Ti at the Ru(0001)/TiN(001) coincidence interface, areal solute density 1/1.01 nm⁻², commensurate 16:11 surface cells, θ = 4.3°, ε(TiN) = 3.1%, -0.2% by r²SCAN (remark: not checked against measurements; an idealized interface, with no sites tried inside the TiN) → ΔE$_{seg}$ (free surface) for a solute moving from a bulk Ru substitutional site onto the Ru fracture surface, negative if bound -0.59 eV
gaseous AlH(OSiMe3), name: hydrido(trimethylsiloxo)aluminium by r2SCAN-D4//ωB97X-D3(BJ) (remark: not checked against measurements) → vertical IE 7.65 eV, adiabatic ionisation energy to the rearranged cation 6.49 eV, EA_vert 0.64 eV, AEA 1.04 eV, vertical detachment energy of the anion 1.49 eV
unsupported 8-cation-layer ZrO$_2$ (011) slab cleaved from the monoclinic P21/c phase, with 3 adsorbed H$_2$O per face in a 38 Å² surface unit cell by r2SCAN+rVV10 (remark: not checked against measurements; sensitive to the arrangement of H; the k-mesh can miss a band edge) → VBM depth below the mean vacuum level of the two faces 6.06 eV, electron affinity E$_{vac}$ − E$_C$ (avg. of both sides) 1.68 eV, computed bandgap (counting any surface states) 4.39 eV
MoF$_5$ on the Mo/Si-terminated (110) surface of tetragonal MoSi$_2$ by r2SCAN+rVV10//rev-vdW-DF2 (remark: the same calculation in rev-vdW-DF2 missed its lab check) → binding energy to the surface (negative if bound) -3.69 eV, formation energy w.r.t. Mo(s) + HF(g) + H$_2$(g) -4.54 eV
reaction MoCp(CO)2(NO)(g) + 2/3 CH3CH2OH(g) → Mo(s) + 5/6 CpH(g) + 1/6 CH2CHCCH(g) + 2/3 CH3CHO(g) + 3/2 CO2(g) + 2/3 HCN(g) + 1/6 N2(g) by RPBE//rev-vdW-DF2 (remark: this method missed its lab check, putting depositions too far uphill) → reaction energy (electronic) 0.06 eV, Δ$_r$G at 200 °C, p$_i$ = 1 bar for every gas -1.67 eV, Δ$_r$G at 300 °C, p$_i$ = 1 bar for every gas -2.00 eV, Δ$_r$G at 400 °C, p$_i$ = 1 bar for every gas -2.32 eV
B diffusion in bulk fcc Rh by PBEsol (remark: the same calculation in r2SCAN missed its lab check) → energy difference between substitutional B and the most stable state of B there 1.35 eV, energy of the B interstitial relative to the lowest-energy B configuration there 0.00 eV
cubic RuAl (Pm$\bar{3}$m), (6 $\bar{1}$ 1) facet, unreconstructed, vicinal to Al-ended (100), third lowest-energy edge termination in PBEsol at midway chemical potentials, whose least coordinated atom is Al with 7 neighbours, with 1 fewer Al atom per period than the crystal and its terraces would have by LDA on rescaled PBEsol geometries (remark: not checked against measurements) → work function 3.99 eV
gas-phase dissociative electron attachment e⁻ + ZnMe(OtBu) → Zn(OtBu)⁻ + CH3 by r2SCAN-D4//ωB97X-D3(BJ) (remark: not checked against measurements) → reaction threshold energy from thermochemistry at 0 K 1.39 eV
the gas-phase reaction WCl5(NEt2) → WCl5 + NEt2 by r2SCAN-D4//PBE0-D3(BJ) (remark: not checked against measurements; spin-orbit coupling is treated only roughly) → ΔH$_{diss}$(298 K) of the bond 205.4 kJ mol⁻¹
rearranged form of hydroxylated hexagonal La2O3(0001), with OH, after adsorbing 5.0 HCl per nm², removal of one surface atom as LaCl3(g), 1.20 nm² cell by RPBE//r2SCAN+rVV10 (remark: not checked against measurements; a rebuilt layer, which a real surface needn't reach; an upper bound) → lowest removal energy found among the sites, with any ligands supplied by the surface 2.05 eV
Co(CH3CH(CH2)NC(CH3)NCH(CH3)CH3)(iPr-amd) adsorbed on Co/Si-terminated CoSi(100), iPr-amd: N,N'-diisopropylacetamidinate by rev-vdW-DF2 → largest C-C bond length inside the adsorbate 1.55 Å, d$_{max}$(C-N) within the adsorbate 1.52 Å, d$_{max}$(Co-N) within the adsorbate 1.97 Å
gas-phase reaction TaF4(NEtMe) → TaF4(NHMe) + C2H4 by transition-state theory on ωB97M(2)//PBE0-D3(BJ) (remark: not checked against measurements) → log10 of the high-pressure-limit rate constant in s⁻¹ at 200 °C -18.9, log10 of the high-pressure-limit rate constant in s⁻¹ at 300 °C -13.2, log10 of the high-pressure-limit rate constant in s⁻¹ at 400 °C -9.1
the gas-phase dissociative ionization e⁻ + CrBr2 → CrBr + Br⁺ + 2 e⁻ by B2GP-PLYP-D3(BJ)//ωB97X-D3(BJ) (remark: not checked against measurements) → reaction threshold energy from thermochemistry at 0 K 14.78 eV
interstitial O in a stack of monoclinic HfO$_2$(001) sandwiched between TiN(111) electrodes, interface 2, 1.3 Å from the electrode's surface plane, 6.3×10¹³ /cm² by PBEsol (remark: one site in one model; not checked against measurements) → formation energy with E$_F$ at the electrode Fermi level, relative to O$_2$ molecules -5.47 eV
the gas-phase dissociative ionization e⁻ + PHF2 → PF2⁺ + H + 2 e⁻ by B2GP-PLYP-D3(BJ)//ωB97X-D3(BJ) (remark: not checked against measurements) → reaction threshold energy from thermochemistry at 0 K 11.93 eV
polar Pca2₁ ZrO$_2$ with cation-site fractions of 12.5% Al and 12.5% Ta, zero stress, one Zr$_{24}$Al$_4$Ta$_4$O$_{64}$ special quasirandom structure (SQS) by PBEsol (remark: not checked against measurements) → lattice parameter a 5.285 Å, cell parameter b 4.970 Å, cell parameter c 5.029 Å